Simulation summary

| Crystal | Symmetry | Theory | Cell volume per atom [Å^3/atom] |
|---|---|---|---|
| monoclinic BiIrSb | P2_1/c | r²SCAN | 23.7 |